First-principles data

K$_2$SrUTe$_4$ (space group P2/m) by r2SCAN+rVV10 → electron effective mass along [010] 1.6 m₀, effective mass m$_n$* for electrons 6° away from the a axis 4.0 m₀, electron effective mass m$_e$* at 6° from the (001) normal 19 m₀
Sr5As4 (space group Cmce) by r2SCAN+rVV10 → electron effective mass along the c axis 0.60 m₀, electron effective mass along [010] 0.88 m₀, electron effective mass along a 4.1 m₀
KNa$_2$CuH$_4$ (space group I$\bar{4}$) by r²SCAN → in-plane (ab) electron effective mass 0.80 m₀, electron effective mass along the c axis 0.85 m₀
monoclinic Li2Y2US6 (space group C2/m) by r²SCAN → electron effective mass along a 7.0 m₀, electron effective mass along [010] 14 m₀
Sb$_2$Se$_3$ (space group P2$_1$/c) by r2SCAN+rVV10 → electron eff. mass (4° off the (100) normal) 0.30 m₀, electron effective mass along [010] 0.65 m₀, m$_e$* (4° from [001]) 0.95 m₀; vs experiment: Sb2Se3 (Pnma): electron mass 2.2 m_e
Mn$_3$FeSn$_2$(PO$_4$)$_6$ (space group P1) by r2SCAN+U → m$_e$* (12° from [01$\bar{1}$]) 3.4 m₀, effective mass m$_n$* for electrons 4° away from the a axis 4.7 m₀, m$_e$* (13° from [1$\bar{1}$$\bar{1}$]) 17 m₀
KRhRuCl$_6$ (space group P312) by r2SCAN+rVV10 → in-plane (ab) electron effective mass 8.9 m₀, electron effective mass along the c axis 4.9 m₀
Rb$_3$LaF$_6$ (space group C2/m) by r²SCAN → electron eff. mass (7° off the (100) normal) 0.54 m₀, electron effective mass along [010] 0.56 m₀, m$_e$* (7° from [001]) 0.61 m₀
Eu$_3$Zn$_2$Sb$_3$O$_{14}$ (space group R$\bar{3}$m) by r²SCAN → in-plane (ab) electron effective mass 10 m₀, electron effective mass along the c axis 5.8 m₀
BiNiIn2S6 (space group P21/m) by r2SCAN+rVV10 → electron effective mass along [010] 0.41 m₀, electron effective mass m$_e$* at 5° from the (001) normal 6.2 m₀
AgRhO$_2$ (space group P6$_3$/mmc) by r²SCAN → in-plane (ab) electron effective mass 0.52 m₀, electron effective mass along the c axis 0.44 m₀
triclinic La$_2$W$_2$O$_9$ by r²SCAN → electron effective mass m$_e$* at 22° from the (001) normal 3.0 m₀, electron effective mass at 15° from the b axis 5.3 m₀, effective mass m$_n$* for electrons 24° away from the a axis 15 m₀